| Crystal | System | Functional | Remark | Baseline mean ICOHP per surviving Cu–Cu back bond, prior to modification, surface Cu that goes on to bond 1 added N [eV] | Mean ICOHP per intact Cu–Cu back bond in the modified surface, surface Cu carrying 1 added N [eV] |
|---|---|---|---|---|---|
| bare Cu(111) following nitrogen adsorption, 6.1 × 10¹⁴ cm⁻² N added | cell area 0.66 nm² | r2SCAN+rVV10 | a rebuilt layer, which a real surface needn't reach; from a provisional projection | -0.84 | -0.78 |